{"compound": "amorphous HfO2 with 6.7 OH per nm²", "system": "full inhibitor layer of benzoic acid (bound by PhCOOH + OH* → C7H5O2* + H2O), 1.19 nm² cell, 5.0 molecules per nm²", "method": "r²SCAN+rVV10", "remark": "one patch of a glass that a learned potential made", "mean length of the O-Hf bonds to the surface [Å]": 2.24, "mean length of the C-Hf bonds to the surface [Å]": 2.66, "mean Bader charge of a molecule's largest adsorbed fragment [e]": -0.74, "change in the cell's dipole moment from the uninhibited surface (positive if its positive end points outward) [e Å]": 0.58}